Simulation summary

* In2HgCu2S5 (71-2) in Cm: r²SCAN+rVV10 surface energy 0.61 J/m2